Formula, Space group, System, Functional, Remark, Formation energy [eV]
Ca3Ag8Ga, "Cm, No. 8", "neutral silver vacancy (site 2 of 4), pure-element reservoirs, 36-atom supercell", GGA-PBEsol, -, 1.05
Ca6Ge2O, "P2_1/c, No. 14", "neutral calcium vacancy (site 2 of 3), pure-element reservoirs, 36-atom supercell", vdW-DF3-opt2, doubtful: it includes the strain energy of another functional's geometry, 1.57
Fr2AgAuCl6, "I4/mmm, No. 139", "neutral interstitial silver, pure-element reservoirs, 30-atom supercell", r²SCAN, -, 0.69
YCu4Ga8, "C2/m, No. 12", "neutral gallium-on-copper antisite defect, pure-element reservoirs, 26-atom supercell", GGA-PBEsol, -, 1.03
ordered W0.5Mo1.5N, "P-4m2, No. 115", "neutral molybdenum vacancy (site 3 of 3), pure-element reservoirs, 24-atom supercell", mBEEF, doubtful: it includes the strain energy of another functional's geometry, 0.85
Cd5S2SeTe2, "Cm, No. 8", "neutral sulfur vacancy (site 1 of 2), pure-element reservoirs, 30-atom supercell", PET-MAD-S 1.6+D3(BJ) (machine-learned potential), -, 3.12
Na2NiH4, "I4/mmm, No. 139", "neutral lithium interstitial, pure-element reservoirs, 35-atom supercell", LDA, doubtful: it includes the strain energy of another functional's geometry, 0.91
Ti12PtIn3, "P4/mmm, No. 123", "neutral indium vacancy (site 2 of 2), pure-element reservoirs, 32-atom supercell", r²SCAN, -, 3.82
CrMnSb2O8, "Cmmm, No. 65", "neutral manganese-on-antimony antisite defect, pure-element reservoirs, 24-atom supercell", r²SCAN, not the ground state; doubtful, -0.82
Ca2Al2Se5, P-3m1, "neutral Se vacancy (6-fold site), 36-atom cell, from the pure elements", optB88-vdW, doubtful: it includes the strain energy of another functional's geometry, 4.91
RbYTl2Cl6, "R3, No. 146", "neutral thallium vacancy (site 2 of 2), pure-element reservoirs, 30-atom supercell", r²SCAN, doubtful: it includes the strain energy of another functional's geometry, 2.90
Fe2Co3Pt, P4/mmm, "neutral Pt vacancy, 24-atom cell, from the pure elements", r²SCAN, -, 1.85
CaSn2S5, Pmmn, "neutral Ca vacancy, 32-atom cell, from the pure elements", TM, doubtful: it includes the strain energy of another functional's geometry, 6.63
AgGa4Al3, P-1, "neutral Ga vacancy (12-fold site), 32-atom cell, from the pure elements", r²SCAN, "doubtful: the cells may differ in a second way, such as a distortion that only some of them made, so their differences needn't come from the stated change", 0.23
Ta6GaSb, "Pm-3, No. 200", "neutral antimony-on-tantalum antisite defect, pure-element reservoirs, 32-atom supercell", GGA-PBEsol, -, 0.75
Ba2CaPd3Bi4, "P-4m2, No. 115", "neutral palladium vacancy (5-fold site), pure-element reservoirs, 30-atom supercell", HSE06, doubtful: it includes the strain energy of another functional's geometry, 1.30